| formula | symmetry | system | method | atomic volume [Å³ per atom] |
|---|---|---|---|---|
| TaNb3O8 | Cmmm | +2% biaxial strain in the (001) plane | DFT (PBE) | 12 |
| InGaN2 | P3m1 | -1.5% uniaxial strain along [11-20] | MACE-MPA-0 (machine-learned potential) | 14 |
| Li2H2AsCl | Pmm2 | - | DFT (PBE) | 17 |
| CoNiTe2 | P-3m1 | -1% uniaxial strain along [0001] | DFT (PBE) | 18 |